Simulation summary

HfTiMo₂Si₈ (P2)
functional: r2SCAN meta-GGA
mean distance from the Mo site to its 14 nearest neighbours: 2.838 Å

Mo₈Al (C2/m)
functional: r2SCAN meta-GGA
mean distance from the Mo site to its 14 nearest neighbours: 2.905 Å